## Zr4InGe (P4/mcc, no. 124)
r²SCAN results
ΔH_f: -0.52 eV per atom

## Pd4Pt4Si (Cm, no. 8)
PBEsol results
ΔH_f: -0.21 eV per atom

## Zn5HgTe6 (P31m, no. 157)
MACE-MPA-0+D3(BJ) (machine-learned potential) results
ΔH_f: -0.33 eV per atom

## MoInO4 (Cmmm, no. 65)
vdW-DF-C09 results
remark: doubtful: it includes the strain energy of another functional's geometry
ΔH_f: -1.93 eV per atom

## Zr5Ni2 (C2/c, no. 15)
PBEsol results
ΔH_f: -0.22 eV per atom

## LaYAg2 (Fm-3m, no. 225)
SOGGA results
remark: doubtful: it includes the strain energy of another functional's geometry
ΔH_f: -0.22 eV per atom

## Zr6Al2P (P-62m, no. 189)
HSE06 results
remark: doubtful: it includes the strain energy of another functional's geometry
ΔH_f: -0.71 eV per atom

## ordered Cd0.5Zn0.5Se0.75Te0.25 (C2, no. 5)
HSE06 results
remark: doubtful: it includes the strain energy of another functional's geometry
ΔH_f: -0.74 eV per atom

## ordered AgGaS0.5Se1.5 (C2, no. 5)
HSE06 results
ΔH_f: -0.59 eV per atom

## Cd2HgSe2Te (Imm2, no. 44)
HSE06 results
ΔH_f: -0.57 eV per atom

## Al2Se2S3 (C2/m, no. 12)
r2SCAN+D3(BJ) results
ΔH_f: -0.76 eV per atom

## Ti2NbPd (P4/mmm, no. 123)
PBEsol results
ΔH_f: -0.34 eV per atom

## Ti3Ni4Ge2SnSi (Imm2, no. 44)
r²SCAN results
ΔH_f: -0.56 eV per atom

## ZrAu (P4/mmm, no. 123)
rSCAN results
remark: doubtful: it includes the strain energy of another functional's geometry
ΔH_f: -0.52 eV per atom

## Fe2Pt5Ni3 (P4/mmm, no. 123)
PET-OMat-S (machine-learned potential) results
ΔH_f: -0.16 eV per atom

## Ti4VGe3 (I4/mcm, no. 140)
SevenNet-0 (machine-learned potential) results
ΔH_f: -0.70 eV per atom

## HfZr2TiN4 (C2/m)
r²SCAN results
ΔH_f: -1.91 eV per atom

## Zr4PdAg (P4/mmm)
vdW-DF results
remark: doubtful: it includes the strain energy of another functional's geometry
ΔH_f: -0.30 eV per atom

## Ta3Al (Cmcm, no. 63)
r2SCAN+SOC results
ΔH_f: -0.20 eV per atom
observed: Ta3Al (phase not stated): formation enthalpy = -37.2 kJ/mol, or -0.0964 eV/atom (298 K, Knudsen effusion mass spectrometry)

## Sc9ZrIn2 (P4/mmm, no. 123)
PBEsol results
ΔH_f: -0.21 eV per atom

## YNi4Sb2 (P42/mnm, no. 136)
HSE06 results
remark: doubtful: it includes the strain energy of another functional's geometry
ΔH_f: -0.47 eV per atom

## Sn3ZnO4 (Amm2, no. 38)
LDA results
remark: doubtful: it includes the strain energy of another functional's geometry
ΔH_f: -1.32 eV per atom

## alpha-BiB3O6 (C2, no. 5)
SevenNet-0 (machine-learned potential) results
remark: doubtful: it relaxed to a cell whose proportions differ from the given one's by over 8%
ΔH_f: -2.21 eV per atom

## WTi3Mo2C6 (C2/m, no. 12)
r²SCAN results
ΔH_f: -0.58 eV per atom